First-principles data

- MgCd4Hg3S8 [P3m1], neutral Hg-on-Cd antisite (site 4 of 4), 48-atom cell, from the pure elements: SevenNet-l3i5 (machine-learned potential) E_form 1.03 eV
- Y3GaSi3 [Imm2], neutral Si vacancy (7-fold site), 35-atom cell: r2SCAN largest atomic shift in the host crystal 0.265 Å
- potassium peroxide [Cmce, No. 64], (110) surface plane, slab thickness = 7.2 Å: PBEsol+D3(BJ) electron affinity 0.98 eV
- Zr3PtN [Cmcm], neutral Zr vacancy (14-fold site), 30-atom cell: r2SCAN largest atomic shift in the host crystal 0.175 Å
- Co4Nb3Si4Ti [Pm, No. 6]: HSE06 D(E) averaged from about 0.4 eV below to about 0.4 eV above EF 0.394 states/eV per atom, excess enthalpy over a mechanical mixture of R-3m NbCoSi and R-3m TiCoSi 1.759 meV atom⁻¹
- CaBiO3 [P21/c], (010) surface, 12.0 Å film: r2SCAN ionisation energy 5.65 eV
- Ge3Pt4SiTa4 [Pm, No. 6]: r2SCAN V/N 15.8 Å³/atom
- molybdenum(III) oxide [R-3c, No. 167], (11-20) surface plane, slab thickness = 9.3 Å: HSE06 E_vac − EF 3.98 eV
- AsMgNi2O6 [R3, No. 146], Si replacing As (SiAs), 1 in every 4 substituted: r2SCAN length of lattice vector a 4.891 Å, lattice constant c 13.53 Å, ⟨dNN⟩ (dopant site, 6-fold coordination) 1.798 Å, relative variation of the volume per atom -1.520 %
- S8TaZr3 [R-3m, No. 166], atomically thin sheet, 3-layer slab: r2SCAN+D3(BJ) D(E) averaged from about 0.2 eV below to about 0.2 eV above EF 0.345 states/eV per atom
- ordered PbSe0.5Te0.5 [P2/m, No. 10], (110) surface plane, slab thickness = 11.5 Å: HSE12 electron affinity 3.81 eV
- ordered Cd0.5Zn0.5S [Pmn2_1, No. 31], (100) surface plane, slab thickness = 7.9 Å: r2SCAN computed VBM–CBM gap 2.63 eV
- Ga2PSb [P3m1], (11-20) surface, 10.2 Å film: r2SCAN+rVV10 computed VBM–CBM gap 1.08 eV
- Au14CuGe [Amm2, No. 38], neutral vacant Au site (VAu) (site 3 of 7), supercell of 32 atoms: MS-B86bl D(E) averaged from about 0.4 eV below to about 0.4 eV above EF 0.315 states/eV per atom
- ordered In0.5Ga0.5Se [Pmm2, No. 25], Ge replacing Ga (GeGa) (site 2 of 2), 1 in every 8 substituted: HSE06+D3(BJ) computed maximum gap around the Fermi energy 0.521 eV, computed E_gap (HOMO-LUMO) 0.000 eV
- ordered Ga0.75Al0.25Sb [Pm, No. 6], Ni replacing Al (NiAl), 1 in every 4 substituted: r2SCAN (remark: doubtful: the moment doesn't fit the electron count, so bands are partly filled on this k-mesh) total spin moment ms of the cell 1.37 Bohr magnetons, largest local magnetic moment (spin contribution) 0.870 Bohr magnetons